Calculated properties

| compound | symmetry | functional | result |
|---|---|---|---|
| BiMgK | P4/nmm, tetragonal | the study of doping limits (r2SCAN, against HSE06's band edges) | n-type doping limit (E_CBM − E_F) -0.667 eV; p-type doping limit above the VBM -0.61 eV |
| zinc-blende gallium monophosphide | F-43m, cubic | the study of doping limits (r2SCAN, against HSE06's band edges) | n-type doping limit (E_CBM − E_F) -0.14 eV; p-type doping limit above the VBM -0.82 eV; minimum of the electron and hole doping limits -0.82 eV |
| orthorhombic copper cadmium germanium sulfide | - | the study of doping limits (r2SCAN, against HSE06's band edges) | n-type doping limit (E_CBM − E_F) 0.61 eV; p-type doping limit above the VBM 0.17 eV |
| Ba5Nb4O15 | P-3m1 | the study of doping limits (r2SCAN, against HSE06's band edges) | n-type doping limit (E_CBM − E_F) -0.07 eV; p-type doping limit above the VBM 1.41 eV |
| AlCdSbTe | R3m, rhombohedral | the study of doping limits (r2SCAN, against HSE06's band edges) | n-type doping limit (E_CBM − E_F) 0.27 eV; p-type doping limit above the VBM 0.25 eV |
| In₃AgAs₂Se₂ | P-4m2, tetragonal | the study of doping limits (r2SCAN+rVV10, against HSE06's band edges) | n-type doping limit (E_CBM − E_F) -0.46 eV; p-type doping limit above the VBM 0.37 eV; minimum of the electron and hole doping limits -0.46 eV |
| In5SnSb3Te | P1 | the study of doping limits (r2SCAN+rVV10, against HSE06's band edges) | n-type doping limit (E_CBM − E_F) -0.20 eV; p-type doping limit above the VBM 0.21 eV; minimum of the electron and hole doping limits -0.20 eV |
| defect chalcopyrite cadmium gallium telluride | - | the study of doping limits (r2SCAN+rVV10, against HSE06's band edges) | n-type doping limit (E_CBM − E_F) 0.63 eV; p-type doping limit above the VBM 0.32 eV |
| thiogallate-type cadmium aluminum sulfide | - | the study of doping limits (r2SCAN, against HSE06's band edges) | n-type doping limit (E_CBM − E_F) 0.28 eV; p-type doping limit above the VBM 1.16 eV; larger of the n-type and p-type doping limits 1.16 eV |
| InCdPSe | R3m, rhombohedral | the study of doping limits (r2SCAN+rVV10, against HSE06's band edges) | n-type doping limit (E_CBM − E_F) -0.47 eV; p-type doping limit above the VBM 0.51 eV |
| Ba₂GeSb₄S₁₀ | P4₂/mbc, tetragonal | the study of doping limits (r2SCAN+rVV10, against HSE06's band edges) | n-type doping limit (E_CBM − E_F) 0.36 eV; p-type doping limit above the VBM 0.28 eV; larger of the n-type and p-type doping limits 0.36 eV |
| Au₄CdGe₂S₇ | Cc, monoclinic | the study of doping limits (r2SCAN, against HSE06's band edges) | n-type doping limit (E_CBM − E_F) 1.103 eV |
| orthorhombic distrontium silicate | - | the study of doping limits (r2SCAN, against HSE06's band edges) | n-type doping limit (E_CBM − E_F) 0.96 eV |
| SrZnSnSe4 | Ama2 | the study of doping limits (r2SCAN+rVV10, against HSE06's band edges) | n-type doping limit (E_CBM − E_F) 0.70 eV; p-type doping limit above the VBM 0.70 eV |
| Mg3In2Se6 | R3 | the study of doping limits (r2SCAN+rVV10, against HSE06's band edges) | n-type doping limit (E_CBM − E_F) 0.08 eV; p-type doping limit above the VBM 0.97 eV |
| HfGe₂O₆ | Pbcn, orthorhombic | the study of doping limits (r2SCAN, against HSE06's band edges) | n-type doping limit (E_CBM − E_F) 0.22 eV |